oxygen vacancy near the Al2O3/In0.5Ga0.5As(110) interface, 0.3 Å into the amorphous Al2O3 from interface 1, the upper (110) face of In0.5Ga0.5As against Al2O3, at a site bonded to 2 Al + 1 Ga; DFT-HSE06 (remark: one site in one model; shallow levels aren't counted; includes a wider rearrangement of the stack); stable charge across the gap of In0.5Ga0.5As: 0.00 e